Compound; Space group; Functional; L*; CIELAB a*; b* coordinate in CIELAB colour space; Colour coordinate C* (CIELAB)
Y4BiSbSe2; P2/m; r2SCAN+rVV10; 61; 3; -8; 8
Al4ZnCu; I41/amd; r2SCAN; 80; -6; -16; 18
IrPbTlO4; Imma; r2SCAN; 49; -1; -4; 4
CaNiPd2Ga4; R-3m; r2SCAN; 77; -1; 4; 4
Ni2Te3Se; C2/m; r2SCAN+rVV10; 86; -4; 9; 9
IrNi; P-6m2; r2SCAN; 86; -2; 1; 3
Hf2Rh2Sn; P4/mbm; r2SCAN; 75; 0.00; 0.00; 0.00
LaCu4P2; R-3m; r2SCAN; 74; 0.00; 5; 5
TaPd6Ag; P4/mmm; r2SCAN; 85; 0.00; 2; 2
NiZr6Se2; P-62m; r2SCAN; 79; 0.00; 4; 4
ZnLa3; P4/mmm; r2SCAN; 84; -1; -3; 3
Bi2PdSr2; C2/m; r2SCAN+rVV10; 69; -5; 2; 6
Ti2Pd9In; P4/mmm; r2SCAN; 85; 1; 2; 3
ZnNi4La; P-6m2; r2SCAN; 81; -1; 8; 8
Zn5Ag6Mg; Immm; r2SCAN; 83; 11; 3; 12
Zn4ZrSr; P6/mmm; r2SCAN; 78; -4; -3; 5
Au4AgSc5; P4/mmm; r2SCAN; 63; 17; 4; 17
AlIr2Mg4Si; P-6m2; r2SCAN; 74; 0.00; -5; 5
IrVB3; Cmcm; r2SCAN; 77; 3; 0.00; 3
ordered Hf0.5Zr0.5B2; Pmmm; r2SCAN; 77; 0.00; 1; 1
Y5Si2As2; Cmce; r2SCAN; 70; 2; 5; 5
Rh4Cu3Sb; I4/mmm; r2SCAN; 80; -1; 3; 3
AlGa2PdSc3Ge2; Amm2; r2SCAN; 77; 1; -1; 1
ScPt4ZnGa2; P4/mmm; r2SCAN; 76; 0.00; 3; 3